Computed values

| compound | symmetry | system | method | result |
|---|---|---|---|---|
| (110) RuNi4Ga5 surface | P4/mmm | film 6.2 angstroms in thickness | r2SCAN+rVV10 | density of states within about 0.2 eV of the Fermi level 0.545 states/eV per atom |
| (11-20) dihafnium sulfide surface | P-3m1 | film 10.3 angstroms in thickness | HISS+SOC | density of states within about 0.2 eV of the Fermi level 0.343 states/eV per atom |
| WIr3Co2 | - | (110) thin film, ca. 8 Å thick, in the ordered crystal's own setting, outermost Co sites occupied by Ru | BEEF-vdW | density of states within about 0.2 eV of the Fermi level 1.282 states/eV per atom; spin polarisation near the Fermi level -14.67 %; largest spin moment on one atom 1.051 μB |
| (001) AuSnSb surface | P2_13 | film 10.0 angstroms in thickness | r2SCAN | density of states within about 0.2 eV of the Fermi level 0.307 states/eV per atom |